| formula | space group | method | result |
|---|---|---|---|
| gamma-Ge3N4 | Fd-3m | DD-r2SCANH with spin-orbit coupling | E_g^dir − E_g (DD-r2SCANH) 0.05 eV |
| lanthanum gallium aluminum oxide (La2GaAlO6) | C2/m | HSE06 | computed bandgap 5.32 eV |